Calculated properties

Task: estimate the r2SCAN+rVV10//rev-vdW-DF2 result for the reaction C2* → 2 C* on Mo/N-terminated β-Mo2N(001) (remark: the same calculation in rev-vdW-DF2 missed its lab check; the saddle has no imaginary mode on a rigid slab; a lower path, on which other bonds change too, may exist).
Answer: activation barrier relative to the adsorbed reactant 1.97 eV

Task: estimate the r2SCAN on r2SCAN+rVV10 geometries result for one Ne atom in amorphous Si4O5N2 (at one cell's lowest site, centred 2.91 Å from the nearest atom of the undisturbed glass, closest contact Ne to O 2.93 Å) (remark: not checked against measurements; a learned potential made the glass).
Answer: solution energy E_sol (gas-phase reference, negative = bound) -0.06 eV

Q: What does ωB97M(2)//PBE0-D3(BJ) give for the gas-phase reaction WO2(NEtMe)2 → WO2(NEtMe) + NEtMe (remark: not checked against measurements)?
A: The DH_298 (bond dissociation enthalpy) is 372.8 kJ/mol.

Task: estimate the r2SCAN+rVV10 result for polar orthorhombic (Pca21) HfO2 with Sc on 12.5% of the cation sites and F on 6.25% of the anion sites (stress-free, one quasi-random Hf28Sc4O60F4 cell, single domain, axis 1 the long one and 3 along the polarization as counted from fluorite) (remark: not checked against measurements).
Answer: elastic stiffness constant C11 393 GPa, elastic stiffness constant C22 396 GPa, elastic stiffness constant C33 395 GPa, elastic stiffness constant C23 130 GPa, elastic stiffness constant C13 111 GPa and elastic stiffness constant C12 149 GPa

Task: estimate the HSE result for Na migration by the interstitial mechanism in ZrSiO4 (space group I41/amd) (path: the lowest for long-range travel along one line, charge +1) (remark: not checked against measurements).
Answer: migration energy 0.15 eV, migration volume (positive if pressure raises the barrier) 0.6 Å3, ∂Em/∂ε_biax in the (001) plane, tensile strain positive -25 meV/% and dE_m/dε (uniaxial stress ∥ [100], tensile ε > 0) -12 meV/%

Task: estimate the GGA-PBEsol result for the O vacancy complexed with N incorporated on the O sublattice (V(O)–N(O)) in beta-Ga2O3 (space group #12) (lowest-energy state along the hop path) (remark: a rival form or path lies close; not checked against measurements).
Answer: trace of the relaxation volume tensor for q = +1, EF at the VBM 3.6 Å3 and defect relaxation volume in charge state +1 at EF = E_CBM 11.0 Å3

Task: estimate the LAK on r2SCAN geometries result for an O atom (bonded to 1 In and 2 Ga at 1.85 to 2.26 Å) in low-density a-InGaZnO4 (ρ = 5.53 g/cm³) (sample 6, generated by quenching, no defect introduced) (remark: such values missed their lab check; a learned potential made the glass).
Answer: ¹⁷O quadrupolar coupling constant C_Q 5.19 MHz

Task: estimate the a collision-limit estimate on CCSD(T)//PBE0-D3(BJ) result for the gas-phase reaction GeH2Cl2 → GeHCl2 + H (remark: not checked against measurements).
Answer: log10(k∞,max/s⁻¹) at 200 °C -20.9, log10(k∞,max/s⁻¹) at 300 °C -14.2 and log10(k∞,max/s⁻¹) at 400 °C -9.6

Q: What does LAK on r2SCAN geometries give for Si3Ge (P-4m2) with Sb on 4.17% of the Si sites (1.5×10²¹ cm⁻³) (ordered alloy, periodic array of neutral dopants, site beside 2 Si and 2 Ge, at the undoped r2SCAN lattice, site symmetry mm2, no spin-orbit coupling) (remark: not checked against measurements; another form is close in energy, and other methods may prefer it)?
A: The energy of the conduction valley at 0.33 of the way from Γ to Z relative to the band edge (undoped host) is 0.156 eV and the change on doping in the energy of the conduction valley at 0.33 of the way from Γ to Z relative to the band edge is -0.013 eV.

Task: estimate the HSE result for interstitial Ta (Ta(i)) in β-Si3N4 (space group #176) (charge state +3, total spin 1, approximate point group S6).
Answer: net unpaired spin on all nitrogen atoms combined 0.30 electrons, net unpaired spin on all silicon atoms combined 0.15 electrons and net unpaired spin on all tantalum atoms combined 1.55 electrons

Task: estimate the r²SCAN result for an O atom (bonded to 1 In and 3 Zn; 3.11 Å from the defect) at interstitial H (charge -1; as H on metal; nearest metals Zn at 1.6 Å, Zn at 1.7 Å, In at 2.7 Å, Zn at 2.7 Å and In at 2.8 Å) in amorphous In-Zn oxide (In:Zn = 1:3) (remark: not checked against measurements; a learned potential made the glass; usually not the lowest form at this charge; without the cell's charged background, about 0.2 eV higher per unit of positive charge; with the core hole its sign may differ).
Answer: initial-state chemical shift of the O 1s binding energy from its mean in the defect-free film 0.20 eV and defect-induced initial-state shift in the O 1s binding energy of the same atom -0.24 eV

Task: estimate the transition-state theory on r2SCAN+rVV10 result for the reaction Ru(tmm)(CO)3 → Ru(tmm)(CO)2* + CO* (Ru(tmm)(CO)3 = tricarbonyl(trimethylenemethane)ruthenium) at a full inhibitor layer of bis(dimethylamino)dimethylsilane (bound by SiMe2(NMe2)2 → SiC6H17N2* + ½ H2; 1.9 per nm²), less one molecule per cell, on Ru(0001) (clean surface) (surface cell area 1.57 nm², p = 10 Pa) (remark: not checked against measurements; from a constrained structure, not a true saddle; with estimated vibrations).
Answer: kB T² d ln k/dT for the reaction from the adsorbed state at 250 °C 0.12 eV, log₁₀ of the Arrhenius prefactor for the surface reaction starting from the adsorbed state, in s⁻¹, at 250 °C 13.1, log10[k(250 °C)/s⁻¹] for the adsorbed precursor state reacting 11.9, log10 of the back-reaction rate constant in s⁻¹ at 250 °C 10.7 and log10(forward TOF / s⁻¹) at 250 °C, without the back reaction 4.2

Q: What does GGA-PBEsol give for Ti-site-substituted CaTiO3 in the perovskite structure (1 Hf per 8 f.u.) (stress-free, space group P1, pseudocubic axes a ≤ b ≤ c, single domain at 0 K and fixed strain) (remark: the same calculation in r2SCAN+rVV10 missed its lab check; functionals disagree on how polar it is; the cell is polar, so this may be a frozen ferroelectric's response; r2SCAN+rVV10 overestimates undoped CaTiO3's permittivity)?
A: The orientationally averaged static dielectric constant is 137, the εa(0) is 156, the static permittivity εb is 132 and the static relative permittivity along the c axis is 122.

Q: What does ωB97M-V/SMD//B3LYP-D4 with 12 explicit outer waters give for [Hg(C3H4N2)(H2O)5]2+ (solvent: water) (octahedral, singlet, ligand bound by 1 ring N, protonated at ring N; ligand, in any protonation state: pyrazole)?
A: The total IAO charge on the outer water molecules is 0.43 e.

Q: What does transition-state theory on HSE06-D3(BJ)//r2SCAN+rVV10 give for tetrakis(dimethylamido)hafnium adsorbed on a full inhibitor layer of aniline (bound by aniline + OH* → C6H6N* + H2O; 4.2 per nm²), less one molecule per cell, on a-HfO2 (6.7 OH/nm²) (lateral cell area: 1.19 nm²) (remark: not checked against measurements; one patch of a glass that a learned potential made; with estimated vibrations)?
A: The activation energy for molecular desorption from the Arrhenius equation at 250 °C is 0.90 eV, the log10 of the molecular desorption rate constant in s⁻¹ at 150 °C is 8.4, the log10 of the molecular desorption rate constant in s⁻¹ at 250 °C is 10.5 and the log10 of the molecular desorption rate constant in s⁻¹ at 350 °C is 11.8.

Q: What does LDA give for perovskite SrZrO3 with 4 Ca for Sr in 8 formula units (one quasi-random cell, stress-free, space group Pm, pseudocubic axes a ≤ b ≤ c) (remark: the same calculation in r2SCAN+rVV10 missed its lab check; the perovskite cell's tilts and polarity may come from its cation order; the cell is polar, so this may be a frozen ferroelectric's response)?
A: The soft-mode frequency along the a axis is 57 cm-1, the polar soft-mode frequency ωSM along b is 164 cm-1, the soft-mode frequency along the c axis is 211 cm-1, the soft-mode fraction of the ionic dielectric tensor component ε_ion,aa is 0.13, the soft-mode share of the b-axis lattice permittivity is 0.12 and the c-axis soft-mode contribution normalized to the c-axis ionic dielectric constant is 0.11.

Task: estimate the PBEsol ΔSCF on r2SCAN+rVV10 geometries result for a surface O atom (bonded to 2 H and Zr; donating an H bond to N; 0.7 Å above the adsorbate-free surface's top heavy atom) beside reacted benzotriazole (split into C6H4N3 (on Zr) and H (on O)) on hydroxylated m-ZrO2(-111) slab with 4.5 bridge-bonded OH per nm² of surface (at a coverage of 0.75/nm²) (remark: its lab check passed, but had no case like this; other products may be lower).
Answer: O 1s XPS peak position on a binding-energy scale zeroed at the adsorbate-free surface's vacuum level and calibrated with one measured line 537.44 eV and ΔEB(O 1s) relative to the substrate line 2.61 eV

Task: estimate the r2SCAN+rVV10 result for HfO2:Sr (Pca2₁, 3.12% cation-site substitution, 1.56% of O sites vacant for charge balance) (uniform switching through the tetragonal structure, (111) film, ε_biax = 0%, one quasirandom Hf31SrO63 cell) (remark: not checked against measurements; the tetragonal structure is distorted).
Answer: energy barrier for polarization reversal 67.6 meV per formula unit, energy of the switched state relative to the initial state, with the dopant sites unchanged 31.0 meV per formula unit, Psp (half the switching charge along c) 49.3 μC/cm2 and spontaneous polarisation normal to the film surface, Ps,⊥ 28.7 μC/cm2

Task: estimate the r2SCAN+rVV10 result for an O atom (bonded to C, and to 3 Mo of the surface) of intact adsorbed tBuCOOH on bare Mo(110) slab (at a coverage of 0.89/nm²).
Answer: r(O-C) 1.44 Å, minimum O–Mo bond distance to the substrate 2.15 Å, length of the longest bond from oxygen to surface molybdenum 2.32 Å and height above the topmost non-hydrogen atom of the adsorbate-free surface 1.5 Å

Task: estimate the r2SCAN on PBEsol geometries result for randomly distributed substitutional Si on V sites in VSi2 (space group #180) (V-site fraction 10%, overall site fraction 3.2/100).
Answer: density of states at the Fermi level 0.49 states/(eV atom)

Q: What does optB88-vdW//r2SCAN+rVV10 give for the reaction Ru(dmbd)(CO)3 → Ru(dmbd)(CO)2* + CO* (Ru(dmbd)(CO)3 = tricarbonyl(2,3-dimethylbutadiene)ruthenium) at a full inhibitor layer of butanethiol (bound by BuSH → C4H9S* + ½ H2; 5.6 per nm²) on bare TiN(100) slab (lateral cell area: 1.78 nm²) (remark: not checked against measurements; from a constrained structure, not a true saddle; its electronic state is in doubt; the inhibitors move aside, over an unknown barrier; the reference layer relaxed to a lower form)?
A: The activation energy Ea referenced to the adsorbed state is 6.25 eV.

Task: estimate the r²SCAN result for interstitial Si in Ti5Si3 (space group P63/mcm) (remark: not checked against measurements; a lower path may exist; uses lower magnetic states in which it wasn't relaxed).
Answer: ΔVm for basal-plane hops 4.8 Å3, Vineyard prefactor of the jump rate, basal-plane hop 280 THz and magnitude of the imaginary frequency at the saddle point for basal-plane migration 1.1 THz

Q: What does r2SCAN ΔSCF give for interstitial Ge (Ge(i)) in diamond cubic Si (space group #227) (charge +2, atom: Si with 4 Si at 2.35 to 2.45 Å and 1 Ge at 2.50 Å, 2.5 Å from the defect) (remark: such values missed their lab check; one k-point can split like atoms by about 0.3 eV; the frozen core may make Si's shifts 10 to 20% too large)?
A: The ΔEB(Si 2p) relative to the perfect crystal is 1.04 eV, the initial-state Si 2p binding-energy shift with respect to the pristine crystal is 1.17 eV and the final-state contribution to the Si 2p core-level shift relative to the perfect crystal is -0.13 eV.

Q: What does r2SCAN + transition-state theory give for oxygen vacancy in amorphous indium–zinc oxide (In:Zn atomic ratio 1:5) (simulation cell of 150 atoms, sample ID 2) (remark: a learned potential made the glass; not checked against measurements; a lower path may be missing)?
A: The log10 of the defect diffusion coefficient in cm²/s for charge state +2 at 100 °C is -23.2, the log10 of the defect diffusion coefficient in cm²/s for charge state +2 at 200 °C is -18.4, the log10 of the defect diffusion coefficient in cm²/s for charge state +2 at 300 °C is -15.3 and the log10 of the defect diffusion coefficient in cm²/s for charge state +2 at 400 °C is -13.1.

Task: estimate the transition-state theory on r2SCAN+rVV10 result for the reaction H* + H* → H2(g) (recombinative desorption) at neighbouring atoms of two dimers in one row (Si-H and Si-H) on H-covered Si0.75Ge0.25(001) 2×1 surface, epitaxially strained by −1.0% to match Si (2.36 nm² slab cell) (remark: this method missed its lab check on barriers; one random arrangement of the alloy).
Answer: common logarithm of the reaction rate constant over the barrier (s⁻¹) at T = 400 °C -3.1, common logarithm of the reaction rate constant over the barrier (s⁻¹) at T = 600 °C 0.9, common logarithm of the reaction rate constant over the barrier (s⁻¹) at T = 800 °C 3.4 and common logarithm of the reaction rate constant over the barrier (s⁻¹) at T = 1000 °C 5.1

Q: What does r2SCAN on HSE06 geometries give for N incorporated on the O sublattice complexed with N incorporated on the O sublattice (N(O)–N(O)) in alpha-quartz SiO2 (spin-1/2 center with charge -1 and roughly C1 symmetry) (remark: HSE06, which gave the structure, may spread the hole too far)?
A: The net unpaired spin on all nitrogen atoms combined is 0.94 electrons, the net unpaired spin on all oxygen atoms combined is 0.05 electrons and the net unpaired spin on all silicon atoms combined is 0.00 electrons.

Task: estimate the r²SCAN result for interstitial N (N(i)) in NiSi (space group #62) (lowest-energy site, N coordinated by 2 Si and 3 Ni).
Answer: N vibrational energy ħω (lowest of three modes, frozen host lattice) 64 meV, ħω_2 of N in the frozen host (ω1 ≤ ω2 ≤ ω3) 67 meV and energy of the highest of the three local vibrational modes of N in a frozen host lattice 92 meV

Q: What does optB88-vdW//rev-vdW-DF2 give for Al(CH3)2I(ads) → Al(CH3)2(ads) + I(ads) on Al-terminated γ-TiAl(110) (remark: the same calculation in rev-vdW-DF2 missed its lab check; no saddle, as the path falls straight to the products; a reactant or product has no intact minimum; further bonds break past the saddle)?
A: The apparent barrier along the proposed path, referenced to the gas-phase reactant is -1.33 eV.

Task: estimate the HISS result for a Si dangling-bond center (•Si≡N3) with its Si replaced by Sb near the interface between SiO2 and the underlying Si3N4 (in the amorphous Si3N4, 6.8 Å away from interface 1) (remark: one site in one model; the glass itself may hold the carrier; the same calculation in HSE06 missed its lab check).
Answer: (+1/0) charge transition level above the VBM of amorphous Si3N4 0.50 eV

Task: estimate the PBE0-D3(BJ)//ωB97X-D3(BJ) result for the gas-phase ligand exchange Ir(acac)(CO)2 + Al(CH3)2Cl → IrCl(CO)2 + Al(acac)(CH3)2 (acac: acetylacetonate) (remark: not checked against measurements).
Answer: ΔH_rxn at 298 K -9.5 kJ/mol

Q: What does PBEsol ΔSCF on r2SCAN+rVV10 geometries give for an N atom (in C6H18HfN3; bonded to 2 C and Hf; one of 3 alike) of the adsorbed product of the step Si-H* + Hf(NMe2)4 → Si-Hf(NMe2)3* + HNMe2 on 4H-SiC(0001), with one H on each top Si atom (coverage 1.02 per nm²) (remark: its lab check passed, but had no case like this; the product may have lower forms)?
A: The N 1s XPS peak position on a binding-energy scale zeroed at the adsorbate-free surface's vacuum level and calibrated with one measured line is 403.43 eV.

Task: estimate the RPBE ΔSCF on r2SCAN+rVV10 geometries result for a surface Al atom (bonded to 6 Ni and 2 Al, and to Cl of the adsorbate; 0.2 Å above the adsorbate-free surface's top heavy atom; one of 2 alike) beside intact adsorbed InCl3 on clean (110) surface of NiAl (at a coverage of 1.08/nm²) (remark: its lab check passed, but had no case like this).
Answer: ΔEB(Al 2p3/2) relative to the substrate line 0.46 eV